| Compound | System | Method | Remark | Calculated gap of the thin slab with its surface states (at the transition state) [eV] |
|---|---|---|---|---|
| amorphous SiO2 with a surface concentration of 1.4 free –OH sites/nm² | etch step (*O)SiF3 + HF(g) + NH3(g) → *OH + NH3(g) + SiF4(g) (HF breaking the last Si-O back bond, with NH3 as the proton's relay; once the site has reacted with 2 HF), Si center with bond distances of 1.56, 1.57 and 1.58 Å to F and 1.59 Å to O before reaction, 1.59 Å bond cleaved, 1.45 nm² simulation cell | HSE06-D3(BJ)//r2SCAN+rVV10 | one patch of a glass that a learned potential made; one site of one small amorphous model; the saddle covers only a later part of the step; the surface is metastable, as it has a lower form | 6.83 |